Simulation summary

According to r2SCAN+rVV10, Be-doped, O-deficient tetragonal Hf0.5Zr0.5O2 (P42/nmc) with Be on 3.12% of cation sites and compensating vacancies on 1.56% of O sites (-2% biaxial strain relative to the polar phase's (001) plane, lowest-energy orientation for this phase, one Zr16Hf15BeO63 SQS cell) has an average bond length of Be of 1.658 Å.